First-principles data

When atomic hydrogen adsorbed on the Al-terminated (110) surface of Al₃Ta with 10.0 preadsorbed carbon atoms per nm² (1.4 nm² cell) is calculated with rev-vdW-DF2 (remark: the surface itself rearranges; the layer rearranges into a lower form than its reference; may include a further rebuilding of the surface), the d(H_ads–Al_surf), shortest is 1.78 Å.

We ran rev-vdW-DF2 on an ordered monolayer of the carboxylic acid C13H10O2 (R-COOH → RCOO* + H*, R = biphenyl-4-yl, H* on a surface anion) on adsorbate-free GaN(101̄0) (4.06 molecules per nm², 2 per cell) (remark: this kind of calculation missed its lab check; such changes were mostly too negative) and found that its change in work function after coating, taken as the vacuum-level step with band bending neglected is -1.33 eV.

When a nearest-neighbor Fᵢ–Al_Ga pair in IGZO (InGaZnO₄) (P2/m) (with its cations ordered, net spin 3 μB at charge +2 and 2 μB at charge +1) is calculated with HSE06 (remark: the same atoms are lower as another defect), the (1+/2+) thermodynamic transition level above the valence band edge is 0.06 eV and the (1+/2+) thermodynamic transition level below the conduction band edge is 2.96 eV.

We ran HSE06 on r2SCAN geometries on a Ga atom (bonded to 4 O; 3.36 Å from the defect) at an O vacancy (charge +2; the missing O was bonded to 2 Ga; nearest metals Ga at 2.7 Å, Ga at 2.7 Å, Ga at 2.9 Å, Ga at 2.9 Å and Ga at 3.4 Å) in amorphous oxide of In and Ga in the atomic ratio 1:5 (remark: such values missed their lab check; a learned potential made the glass; includes a lasting rearrangement of the glass; the sign means little, as η is near 1) and found that its ⁷¹Ga QCC (C_Q) is -17.5 MHz.